First-principles data

Calculations on the transition state of the gas-phase protolysis In(CH3)3 + HCl → In(CH3)2Cl + CH4 (singlet path) with ωB97X-D3(BJ) yield a r(In–C) for the bond being broken of 2.29 Å, a Mayer bond index of the breaking In···C bond of 0.70, a r(H–Cl) for the bond being broken of 1.44 Å, a Mayer bond index of the breaking H···Cl bond of 0.63, a bond-forming In···Cl distance of 2.76 Å and a BO_Mayer(In–Cl) of the forming bond of 0.33.
Calculations on a Cl atom (in ClIn; bonded to In) of reacted InCl3 (split into ClIn (on Cu) and 2 × Cl (on Cu)) on bare Cu(111) (coverage 1.14 per nm²) with r²SCAN+rVV10 (remark: other products may be lower) yield a bonded Cl–In distance of 2.32 Å and a height above the topmost non-hydrogen atom of the adsorbate-free surface of 4.4 Å.
With r²SCAN ΔSCF on r²SCAN+rVV10 geometries, we obtain for an N atom (in C6H16HfN2; bonded to 2 C and Hf, and to Si of the surface) of reacted Hf(NEtMe)4 (split into C6H16HfN2 (on O and Si) and 2 × C3H8N (on Si)) on dried amorphous SiO₂ surface with strained, exposed Si and a free OH density of 1.4 nm⁻² (adsorbate coverage of 0.69 per nm²) (remark: not checked against measurements; one small patch, and a learned potential made the glass; the surface is metastable, as it has a lower form; other products may be lower) an EB(N 1s) − EB(N 1s of N bonded to 2 C and one Hf in gaseous TEMAH) of 1.75 eV, an initial-state N 1s binding energy shift with respect to N bound to 2 C and Hf in gaseous TEMAH of 2.16 eV and a final-state term ΔE_final of the N 1s binding-energy shift from N with 2 C and one Hf as nearest neighbours in Hf(NEtMe)4 vapour of -0.41 eV.
Calculations on an O atom (neighbours Zn at 1.96 Å (which has 5 O), In at 2.11 Å (6 O), In at 2.13 Å (3 O); 3.06 Å from the defect) at an O vacancy holding one H (charge -1; as H on metal; the missing O was bonded to 3 In and 1 Zn; nearest metals In at 1.7 Å, In at 2.0 Å, In at 2.3 Å, In at 3.5 Å and In at 3.9 Å) in amorphous In-Ga-Zn oxide (In:Ga:Zn = 10:1:1) with r2SCAN (remark: not checked against measurements; a learned potential made the glass; it may ionize in a larger cell; metals trap two of the electrons, and in HSE06 such forms are almost never as stable as charge +1; without the cell's charged background, about 0.2 eV higher per unit of positive charge; with the core hole its sign may differ) yield an initial-state contribution to the O 1s binding energy shift from the average over O atoms in the defect-free film of -0.08 eV and an initial-state ΔBE(O 1s) vs. the same atom without the defect of -0.25 eV.
Calculations on the gas-phase ion-pair formation e⁻ + ReO(OMe) → Re(OMe)⁺ + O⁻ + e⁻ with r²SCAN-D4//ωB97X-D3(BJ) (remark: not checked against measurements) yield an Eth (thermochemical, 0 K) of 12.93 eV.
With PBEsol + harmonic transition-state theory on rescaled r²SCAN geometries and vibrations, we obtain for interstitial chlorine (Clᵢ) diffusion in CoAl [Pm3̄m, #221] (remark: not checked against measurements; run without spin, though r2SCAN would give the crystal moments; the small cell strains the interstitial, raising its energy; the small cell strains the saddle, raising its energy; most of the impurity would be trapped at vacancies, so a measured diffusivity would be lower) a log₁₀ D (D in m²/s) at 100 °C of -11.1, a log₁₀ D (D in m²/s) at 400 °C of -9.2, a log₁₀ D (D in m²/s) at 800 °C of -8.4, an Arrhenius activation energy Ea of diffusion at 400 °C of 0.30 eV and a log₁₀[D₀/(m² s⁻¹)] at 400 °C of -7.0.
With harmonic transition-state theory on rev-vdW-DF2, we obtain for CCCCC* dissociation into CCCC* and C* on the Si-terminated PtSi(011) surface (lattice parameters b < a < c) (remark: this method missed its lab check on barriers; a much lower path may exist) a 200 °C forward rate constant, log10(k/s⁻¹) of -10.6, a 300 °C forward rate constant, log10(k/s⁻¹) of -6.5, a 400 °C forward rate constant, log10(k/s⁻¹) of -3.6 and a 300 °C reverse rate constant per site at unit coverages, log10(k/s⁻¹) of 1.8.
With r²SCAN on r²SCAN+rVV10 geometries, we obtain for a Si atom (in C5H16NSi2; bonded to N and 2 C, and to Ru of the surface) of reacted SiMe3(NHSiMe3) (split into C5H16NSi2 (on Ru) and CH3 (on Ru)) on bare RuAl (110) substrate (adsorbate coverage of 1.00 per nm²) (remark: other products may be lower) a ground-state q_Bader(Si) of 2.19 e, a Si Bader charge (core-hole state, incl. hole charge) of 1.43 e and a gain in QTAIM electron population of the adsorbate due to the core hole (exaggerates the charge transfer) of 1.00.